First-principles data

At the PBEsol (partly with r²SCAN force constants) + T-matrix level, Ru$_\text{C}$ in 4H-silicon carbide (polytype 4H, cubic (k) C lattice site, charge state 0) (remark: not checked against measurements; from a small supercell, whose images affect the defect strongly) shows a ν$_{res}$ for phonon scattering of 1.9 THz.